Within scalar-relativistic CCSD(T), an isolated neutral Rh–Tl atom pair (lowest state found, classical two-body scattering using the repulsive portion of V(R), COM collision energy) (remark: not checked against measurements) is found to have a cross section for momentum transfer at an energy of 100 eV of 5.65 Å².
the gas-phase abstraction MoOF4 + CH3 → MoOF3 + CH3F was studied in ωB97M-V//ωB97X-D3(BJ) (remark: this method missed its lab check on activation energies), where its doublet TS enthalpy relative to isolated reactants (T = 298 K) equals 41.3 kJ/mol.
Interstitial H (charge 0; with a neutral H atom or a hole on O) in amorphous Ga₂O₃ was studied in r²SCAN (remark: not checked against measurements; a learned potential made the glass; such forms are almost never the stable ones; some sites aren't minima in HSE06; some sites ionize in HSE06), where its standard deviation of the full EPR spectrum due to In, Ga and H hyperfine coupling, averaged over 7 sites equals 20.5 mT, its minimum standard deviation of the full EPR spectrum due to In, Ga and H hyperfine coupling among 7 sites equals 16.5 mT, its largest overall EPR linewidth (standard deviation) from In, Ga and H hyperfine interactions across 7 sites equals 24.5 mT and its site-to-site variability (1σ) of the overall EPR envelope width, taken as a standard deviation, from In, Ga and H hyperfine structure (7 sites) equals 3.5 mT.
Within HSE06 on r2SCAN geometries, a Ga atom (bonded to 4 O; 3.33 Å from the defect) at interstitial H (charge -1; as H on metal; nearest metals Zn at 1.6 Å, Zn at 1.6 Å, In at 2.7 Å, Zn at 3.1 Å and Zn at 3.2 Å) in amorphous In-Ga-Zn oxide (In:Ga:Zn = 1:3:6) (remark: such values missed their lab check; a learned potential made the glass; usually not the lowest form at this charge; includes a lasting rearrangement of the glass) is found to have a ⁷¹Ga quadrupolar coupling constant C_Q of -23.3 MHz.
Within PBE0-D3(BJ)//ωB97X-D3(BJ), the gas-phase oxidative addition Rh(EtCp)(CO) + HCl → RhH(EtCp)Cl(CO) (remark: the same calculation in ωB97M-V missed its lab check on transition metals' reaction enthalpies) is found to have a ΔH of reaction at 298 K of -166.4 kJ/mol.
Within RPBE//rev-vdW-DF2, breakdown of CHCCCHCHC already adsorbed on Ni/Si-terminated NiSi(111) into CHCHCCCH* and adsorbed C is found to have an activation energy from the adsorbed reactant of 1.26 eV.
Within transition-state theory on rev-vdW-DF2//r2SCAN+rVV10, the reaction OH* + ethanedithiol → C2H5S2* + H2O (ethanedithiol = 1,2-ethanedithiol) on amorphous HfO₂ surface bearing 6.7 OH groups per nm² (surface cell area 1.19 nm², p = 10 Pa) (remark: this method missed its lab check on sticking probabilities; a lower path may exist; one patch of a glass that a learned potential made) is found to have an Arrhenius activation energy referenced to the adsorbed state at 250 °C of 0.46 eV, a log10(k/s⁻¹) from the adsorbed state at 250 °C of 8.1 and a log10 of the reactive uptake coefficient at 250 °C of -1.2.
Within ωB97M-V//ωB97X-D3(BJ), gaseous CoClBr2⁺ (rearranged, cation of: dibromochlorocobalt) (remark: an electronic state is unsure) is found to have a ground-state spin multiplicity (2S + 1) of 4.